ordered Cd₀.₅Zn₀.₅Te (P-4m2) by DFT (LDA) (remark: without LO-TO splitting) => highest optical phonon frequency at Γ 184 1/cm
CuPTe₂ (R-3m) by WC => ΔEf 0.15 eV per atom